First-principles data

Compound	Space group	System	Method	Remark	Vacuum work function [eV]
Ti2Ga	Cmcm, No. 63	(001) slab, 9.1 Å film	r2SCAN+SOC	-	4.35
TiNbMnRu	-	(110)-oriented film, about 9 Å thick, with Re for the outermost Mn	DFT-HSE06	-	4.83
ordered W0.5Mo0.5Ge2	P4/mmm, No. 123	(110) slab, 11.7 Å film	DFT (LDA)	-	4.61
BaIr2BAs	I4mm, No. 107	(100) slab, 11.9 Å film	DFT (LDA)	-	3.93
W2IrRh	I4/mmm, No. 139	(100) slab, 7.7 Å film	DFT-HSE06	-	4.77
La2PdIn2	C2/m	(001) surface, 11.3 Å film	DFT-PBEsol	-	3.71
Cu4Zn3Al2	P-3m1, No. 164	(10-10) slab, 10.8 Å film	DFT (LDA)	-	4.69
AuSn	Pnma, No. 62	(100) slab, 13.0 Å film	HISS	-	4.58
Sr2ZnPAs	-	(100) film, about 14 Å thick (on the ordered crystal's own axes), with Bi for the outermost P	DFT-HSE06	doubtful: this k-mesh is coarse for a metal	3.18
Sc2NiGa	P4/mmm, No. 123	(110) slab, 9.1 Å film	DFT (LDA)	-	3.94
Y4PdZn2Al	R-3m, No. 166	(10-10) slab, 7.2 Å film	HSEsol	-	3.27
HfAuIn	Cmcm, No. 63	(001) slab, 8.4 Å film	DFT-r2SCAN	-	3.89